Simulation summary

* InGaZnO4 with an amorphous structure, reaction Ga-O + HCl → Ga-Cl + H-O of one molecule with one Ga-O bond, site: 1.87 Å Ga–O bond (typical), attacked Ga CN 5 (O), leaving O with 1 Ga, 2 Zn and 1 In neighbours at 103°, 106° and 131° to the bond: r2SCAN+rVV10 (remark: a learned potential made the glass; other bonds change too; the molecule falls apart with no barrier; the attacked bond doesn't fully break) ZPE-corrected minus uncorrected reaction energy (both measured from the free gas and the empty glass) 0.17 eV
* F/NH-terminated a-Si3N4 (4.3 F/nm², 4.3 NH/nm²), etch step H(g) → H (on the site's neighbour N), with the surface's Si-N parted (the first reaction of H• near the Si-N back bond of (*N)2SiF2; once the site has reacted with 1 HF), near the site: one N that starts bonded to Si at 1.72, Si at 1.74 and Si at 1.77 Å, 1.16 nm² cell: r2SCAN+rVV10 (remark: its edge-sharing tetrahedra may be unusually reactive; one patch of a glass that a learned potential made; one site of one small amorphous model; the surface is metastable, as it has a lower form) change in zero-point energy from the separated reactants to the product 0.27 eV
* mono-H-terminated Si(110), one H per top-layer Si, etch step (*Si)(*SiH)Si(OH)2 + OH(g) → Si-O-Si, with the radical bridging the two atoms whose bond has parted (OH• breaking the Si-Si chain bond; once the site has reacted with 1 H2O), 1.25 nm² supercell: r2SCAN+rVV10 zero-point vibrational energy correction to the reaction energy, separated reactants to product 0.16 eV
* pristine Co(0001) surface, reaction AlHMe2 → AlMe2* + H* (dissociative adsorption), 0.84 nm² supercell: r2SCAN+rVV10 zero-point vibrational energy (ZPVE) correction to the reaction energy of the product relative to the separated reactants 0.02 eV